DFT results

With MACE-MPA-0 (machine-learned potential), we obtain for Pd₃Ag₃Sn₂ [#25] a volume of 17.8 Å³ per atom.

Calculations on RbPbI₂Br [#47] (relaxed from Pmmm) with PET-OMat-S (machine-learned potential) yield a volume of 46.5 Å³ per atom.

Calculations on InBSH₄ [#216] with DFT-PBEsol yield a volume of 9.7 Å³ per atom.

Calculations on CoIr₂NiSi₄ [#6] with DFT-PBE yield a volume of 13.4 Å³ per atom.